Computed values

When an O atom (bonded to 2 In, 1 Ga and 1 Zn; 2.88 Å from the defect) at an O vacancy holding one H (charge -1; as H on metal; the missing O was bonded to 2 In and 2 Zn; nearest metals Zn at 1.8 Å, In at 2.1 Å, Zn at 2.1 Å, In at 2.4 Å and Ga at 3.3 Å) in amorphous InGaZnO4 (cooled at 270 K/ps) is calculated with DFT (r2SCAN) (remark: not checked against measurements; a learned potential made the glass; it may ionize in a larger cell; metals trap two of the electrons, and in HSE06 such forms are almost never as stable as charge +1; without the cell's charged background, about 0.2 eV higher per unit of positive charge; with the core hole its sign may differ), the O 1s XPS binding energy shift (initial-state approximation) referenced to the mean of all O sites in the defect-free film is 0.07 eV and the ΔEB(O 1s, initial state) with respect to the same site in the defect-free cell is -0.01 eV.
When an O atom (bonded to 2 In and 2 Zn; 3.32 Å from the defect) at interstitial H (charge -1; as a hydroxyl; nearest metals Zn at 2.4 Å, Zn at 2.4 Å, Zn at 2.5 Å, In at 2.7 Å and In at 3.0 Å) in amorphous In-Zn-O with In:Zn = 1:1 is calculated with DFT (r2SCAN) (remark: not checked against measurements; a learned potential made the glass; it may ionize in a larger cell; metals trap two of the electrons, and in HSE06 such forms are almost never as stable as charge +1; without the cell's charged background, about 0.2 eV higher per unit of positive charge; with the core hole its sign may differ), the O 1s XPS binding energy shift (initial-state approximation) referenced to the mean of all O sites in the defect-free film is -0.27 eV and the ΔEB(O 1s, initial state) with respect to the same site in the defect-free cell is -0.50 eV.
When an O atom (bonded to 1 In, 1 Ga and 1 Zn; 3.42 Å from the defect) at interstitial H (charge +1; as a hydroxyl; nearest metals Zn at 2.3 Å, Zn at 2.6 Å, Zn at 2.7 Å, In at 2.8 Å and In at 2.8 Å) in amorphous In-Ga-Zn oxide (In:Ga:Zn = 4:2:3) is calculated with DFT (r2SCAN) (remark: not checked against measurements; a learned potential made the glass; without the cell's charged background, about 0.2 eV higher per unit of positive charge; with the core hole its sign may differ), the O 1s XPS binding energy shift (initial-state approximation) referenced to the mean of all O sites in the defect-free film is 0.09 eV and the ΔEB(O 1s, initial state) with respect to the same site in the defect-free cell is 0.09 eV.